A Ga atom (bonded to 5 O; 2.96 Å from the defect) at interstitial H (charge +1; as a hydroxyl; nearest metals Ga at 2.3 Å, Zn at 2.5 Å, In at 2.6 Å, Ga at 3.0 Å and In at 3.2 Å) in a-In–Ga–Zn–O with cation ratio In:Ga:Zn = 2:3:1 was studied in LAK on r2SCAN geometries (remark: such values missed their lab check; a learned potential made the glass), where its ⁷¹Ga C_Q equals 31.7 MHz. A Ga atom (bonded to 4 O; 3.61 Å from the defect) at an O vacancy (charge 0; the missing O was bonded to 3 Ga; nearest metals Ga at 1.5 Å, Ga at 1.7 Å, Ga at 1.9 Å, Ga at 3.6 Å and Ga at 3.6 Å) in amorphous In-Ga mixed oxide with a molar In-to-Ga ratio of 1:5 was studied in HSE06 on r2SCAN geometries (remark: such values missed their lab check; a learned potential made the glass), where its ⁷¹Ga C_Q equals -18.0 MHz. A Ga atom (bonded to 5 O; 3.98 Å from the defect) at interstitial H (charge -1; as a hydroxyl; nearest metals Zn at 2.3 Å, Ga at 2.3 Å, Ga at 2.4 Å, Ga at 2.7 Å and Ga at 3.0 Å) in amorphous Ga-Zn mixed oxide with a molar Ga-to-Zn ratio of 5:1 was studied in r2SCAN (remark: such values missed their lab check; a learned potential made the glass; metals trap two of the electrons; includes a lasting rearrangement of the glass), where its ⁷¹Ga C_Q equals 9.3 MHz and its quadrupolar asymmetry equals 0.61. Within r2SCAN with semicore states, a Ga atom (bonded to 4 O at 1.83 to 1.93 Å) in non-crystalline Ga2O3 (quenched, defect-free, sample ID 6) (remark: such values missed their lab check; a learned potential made the glass) is found to have a ⁷¹Ga C_Q of 17.8 MHz. Within HSE06 on r2SCAN geometries, a Ga atom (bonded to 5 O; to 6 O without the defect; 3.14 Å from the defect) at interstitial H (charge +1; as a hydroxyl; nearest metals Ga at 2.3 Å, Ga at 2.4 Å, Ga at 2.7 Å, Ga at 3.0 Å and Ga at 3.0 Å) in a-In–Ga–Zn–O with cation ratio In:Ga:Zn = 1:4:1 (remark: such values missed their lab check; a learned potential made the glass) is found to have a ⁷¹Ga C_Q of 21.8 MHz. A Ga atom (bonded to 4 O; 3.42 Å from the defect) at an O vacancy holding one H (charge -1; as H on metal; the missing O was bonded to 1 Ga and 2 Zn; nearest metals Zn at 1.5 Å, Zn at 2.1 Å, Ga at 2.7 Å, Ga at 2.9 Å and Ga at 3.4 Å) in amorphous Ga-Zn oxide (Ga:Zn = 1:1) was studied in r2SCAN (remark: such values missed their lab check; a learned potential made the glass; metals trap two of the electrons), where its ⁷¹Ga C_Q equals 9.0 MHz and its quadrupolar asymmetry equals 0.17. A Ga atom (bonded to 5 O; 3.52 Å from the defect) at an O vacancy (charge +2; the missing O was bonded to 3 In and 1 Ga; nearest metals In at 2.3 Å, Ga at 2.4 Å, In at 2.5 Å, In at 3.2 Å and Ga at 3.5 Å) in amorphous In-Ga mixed oxide with a molar In-to-Ga ratio of 2:1 was studied in r2SCAN (remark: such values missed their lab check; a learned potential made the glass), where its ⁷¹Ga C_Q equals 14.6 MHz and its quadrupolar asymmetry equals 0.56. Within LAK on r2SCAN geometries, a Ga atom (with a share of the trapped electrons; neighbours O at 1.87, 1.88 and 1.96 Å; nearest metal Zn at 2.49 Å; 1.74 Å from the defect) at an O vacancy (charge 0; the missing O was bonded to 2 In, 1 Ga and 1 Zn; nearest metals Zn at 1.7 Å, Ga at 1.7 Å, In at 2.4 Å, In at 2.4 Å and Ga at 3.3 Å) in a-In–Ga–Zn–O with cation ratio In:Ga:Zn = 4:1:1 (remark: such values missed their lab check; a learned potential made the glass) is found to have a ⁷¹Ga C_Q of 22.4 MHz and a quadrupolar asymmetry of 0.53. A Ga atom (bonded to 4 O; 3.51 Å from the defect) at an O vacancy holding two H (charge 0; as two H on metals; the missing O was bonded to 2 Ga and 2 Zn; nearest metals Zn at 1.7 Å, Ga at 2.0 Å, Ga at 2.2 Å, Zn at 2.4 Å and Zn at 3.5 Å) in amorphous Ga-Zn mixed oxide with a molar Ga-to-Zn ratio of 2:1 was studied in LAK on r2SCAN geometries (remark: such values missed their lab check; a learned potential made the glass), where its ⁷¹Ga C_Q equals -12.0 MHz. Within LAK on r2SCAN geometries, a Ga atom (bonded to 4 O; 3.55 Å from the defect) at interstitial H (charge -1; as a hydroxyl; nearest metals Zn at 2.4 Å, Zn at 2.5 Å, In at 2.7 Å, In at 2.9 Å and In at 3.0 Å) in a-In–Ga–Zn–O with cation ratio In:Ga:Zn = 2:1:2 (remark: such values missed their lab check; a learned potential made the glass; it may ionize in a larger cell; metals trap two of the electrons, and in HSE06 such forms are almost never as stable as charge +1; includes a lasting rearrangement of the glass) is found to have a ⁷¹Ga C_Q of 19.4 MHz. Within r2SCAN with semicore states, a Ga atom (bonded to 5 O at 1.83 to 2.21 Å) in amorphous In-Ga oxide (In:Ga = 1:2) (defect-free, quenched sample 8) (remark: such values missed their lab check; a learned potential made the glass) is found to have a ⁷¹Ga C_Q of 20.7 MHz. Within LAK on r2SCAN geometries, a Ga atom (bonded to 5 O; 2.49 Å from the defect) at interstitial H (charge +1; as a hydroxyl; nearest metals Ga at 2.5 Å, In at 2.6 Å, In at 2.8 Å, In at 3.1 Å and In at 3.3 Å) in amorphous In-Ga-Zn oxide (In:Ga:Zn = 3:2:1) (remark: such values missed their lab check; a learned potential made the glass) is found to have a ⁷¹Ga C_Q of -14.0 MHz. Within r2SCAN, a Ga atom (bonded to 4 O; 2.80 Å from the defect) at an O vacancy holding one H (charge -1; as H on metal; the missing O was bonded to 1 In, 2 Ga and 1 Zn; nearest metals Ga at 1.5 Å, Zn at 1.7 Å, In at 2.4 Å, Ga at 2.5 Å and Ga at 2.9 Å) in non-crystalline InGaZnO4 (remark: such values missed their lab check; a learned potential made the glass; it may ionize in a larger cell; metals trap two of the electrons, and in HSE06 such forms are almost never as stable as charge +1) is found to have a ⁷¹Ga C_Q of -13.2 MHz and a quadrupolar asymmetry of 0.78. A Ga atom (bonded to 5 O; 2.35 Å from the defect) at interstitial H (charge -1; as a hydroxyl; nearest metals Ga at 2.3 Å, Ga at 2.5 Å, In at 2.6 Å, Ga at 2.6 Å and In at 2.9 Å) in amorphous In-Ga mixed oxide with a molar In-to-Ga ratio of 1:1 was studied in HSE06 on r2SCAN geometries (remark: such values missed their lab check; a learned potential made the glass; metals trap two of the electrons, and in HSE06 such forms are almost never as stable as charge +1; includes a lasting rearrangement of the glass), where its ⁷¹Ga C_Q equals 10.0 MHz. Within LAK on r2SCAN geometries, a Ga atom (bonded to 4 O and 1 H; to 5 O without the defect; 1.98 Å from the defect) at an O vacancy with one H 2.4 Å away (charge -1; as H on metal; the missing O was bonded to 3 Ga; the metals nearest to the vacant site are Ga at 1.4 Å, Zn at 2.0 Å, Ga at 2.3 Å, Zn at 3.0 Å and Ga at 3.2 Å) in a-In–Ga–Zn–O with cation ratio In:Ga:Zn = 1:2:1 (remark: such values missed their lab check; a learned potential made the glass; metals trap two of the electrons, and in HSE06 such forms are almost never as stable as charge +1) is found to have a ⁷¹Ga C_Q of -20.7 MHz. Within LAK on r2SCAN geometries, a Ga atom (bonded to 4 O; to 5 O without the defect; 3.92 Å from the defect) at interstitial H (charge -1; as a hydroxyl; nearest metals Ga at 2.4 Å, In at 2.6 Å, In at 2.7 Å, In at 2.8 Å and In at 2.9 Å) in amorphous In-Ga mixed oxide with a molar In-to-Ga ratio of 3:1 (remark: such values missed their lab check; a learned potential made the glass; metals trap two of the electrons, and in HSE06 such forms are almost never as stable as charge +1; includes a lasting rearrangement of the glass; the sign means little, as η is near 1) is found to have a ⁷¹Ga C_Q of 19.6 MHz.